zinc-blende gallium arsenide, gallium-vacancy-assisted migration of gallium-site titanium, -2 charge state; RPA+ on HSE06's orbitals (remark: this method missed its lab check); migration barrier (in all three dimensions): 1.89 eV
c-boron nitride, boron vacancy defect; HSE06; transition level above valence band (+1/0): 0.26 eV; transition level below conduction band (+1/0): 5.54 eV; transition level above valence band (0/-1): 2.24 eV; transition level below conduction band (0/-1): 3.55 eV; transition level above valence band (-1/-2): 2.86 eV; transition level below conduction band (-1/-2): 2.93 eV
B2 CoFe (Pm-3m), neutral iron vacancy defect, Fe-rich; r²SCAN; unrelaxed formation energy: 2.53 eV; change of net moment: -5 μB
CaAl2O(BO3)2 (R-3c), La on Ca's site; HSE06; transition level above valence band (+1/0): 5.83 eV; transition level below conduction band (+1/0): 0.75 eV; transition level above valence band (0/-1): 6.14 eV; transition level below conduction band (0/-1): 0.44 eV
Al$_{3}$InSb$_{4}$ (P-43m), carbon substituting for antimony; r²SCAN+rVV10 with HSE06 band edges; transition level above valence band (0/-1): 0.05 eV; transition level below conduction band (0/-1): 1.46 eV
BaDy$_{2}$NiO$_{5}$(011) (Immm), outermost layer half a layer of Ba, subsurface O; r²SCAN+U; surface energy: 1.21 J/m²
NaP$_{15}$ (P-1), sulfur substituting for phosphorus, site 2i at 0.11 0.91 0.35; r²SCAN+rVV10 with HSE06 band edges; unpaired electrons (charge +1): 0.00; unpaired electrons (charge 0): 1; unpaired electrons (charge -1): 0.00
L12 Pd$_{3}$Sn(110), outermost layer half a layer of Pd, subsurface PdSn; r²SCAN; outer atoms move out from slab middle (Pd): -0.20 Å